Compound & Space group & Theory & ΔH$_f$ [eV/atom] \\
\hline
Nb2WVC4 & Cm & SOGGA11 & -0.36 \\